First-principles data

DD-PBE0 predicts that hydrogen interstitial (H_i) in amorphous In-Ge oxide with In:Ge = 5:1 (Δμ = 0 relative to ½H<sub>2</sub>, E<sub>F</sub> = CBM, sample 4 with 155 atoms) (remark: a learned potential made the glass; not checked against measurements; includes a lasting rearrangement of the glass) has a formation energy E<sub>f</sub> at the most favorable site for OH with two neighboring trapped electrons at charge -1 of -0.46 eV.
HISS gives interstitial H in amorphous In-Si oxide (In:Si = 14:1) (152-atom sample no. 3, Fermi level at the conduction band minimum, against ½H2) (remark: a learned potential made the glass; not checked against measurements; includes a lasting rearrangement of the glass) a formation energy E<sub>f</sub> at the most favorable site for OH with two neighboring trapped electrons at charge -1 of 0.01 eV.
hybrid DFT (HSE06) gives interstitial H in amorphous In-W-Zn oxide (In:W:Zn = 3:1:2) (155-atom sample no. 5, Fermi level at the conduction band minimum, against ½H2) (remark: a learned potential made the glass; not checked against measurements; includes a lasting rearrangement of the glass) a formation energy E<sub>f</sub> at the most favorable site for OH with two neighboring trapped electrons at charge -1 of -1.47 eV.
HISS predicts that missing oxygen atom in an amorphous InGaZnO<sub>4</sub> network quenched at 3 K/ps (Δμ = 0 relative to ½O<sub>2</sub>, E<sub>F</sub> = CBM, sample 1 with 168 atoms) (remark: a learned potential made the glass; not checked against measurements) has an E<sub>form</sub> (q = +2, most stable site) of 3.01 eV.
DFT (r2SCAN) predicts that hydrogen interstitial (H_i) in amorphous Sn-Zn oxide with Sn:Zn = 1:1 (Δμ = 0 relative to ½H<sub>2</sub>, E<sub>F</sub> = CBM, sample 2 with 155 atoms) (remark: a learned potential made the glass; not checked against measurements; corrected for the glass's own relaxation) has a formation energy at the most stable site in charge state -1 (hydride only at charge -1) of 0.74 eV.
DD-PBE0 gives H interstitial in amorphous In-Si-Zn-O (In:Si:Zn = 3:1:2) (Δμ = 0 relative to ½H<sub>2</sub>, E<sub>F</sub> = CBM, sample 1 with 145 atoms) (remark: a learned potential made the glass; not checked against measurements) an E<sub>form</sub> (q = +1, most stable site) of -0.64 eV and a formation energy at the most stable site in charge state -1 (hydride only at charge -1) of 0.48 eV.
HISS gives interstitial H in amorphous In2O3 (in cells of 150 atoms) (Δμ = 0 relative to ½H<sub>2</sub>, E<sub>F</sub> = CBM, sample 2 with 150 atoms) (remark: a learned potential made the glass; not checked against measurements) an E<sub>form</sub> (q = +1, most stable site) of -1.49 eV, a formation energy at the most stable site in charge state -1 (hydride only at charge -1) of 0.78 eV and a formation energy E<sub>f</sub> at the most favorable site for OH with two neighboring trapped electrons at charge -1 of 0.61 eV.
DFT (r2SCAN) predicts that interstitial H in amorphous In-Ga-Sn-Zn oxide (In:Ga:Sn:Zn = 2:1:1:2) (145-atom sample no. 4, Fermi level at the conduction band minimum, against ½H2) (remark: a learned potential made the glass; not checked against measurements; the trap may ionise in a larger cell) has a formation energy E<sub>f</sub> at the most favorable site for OH with two neighboring trapped electrons at charge -1 of 0.73 eV.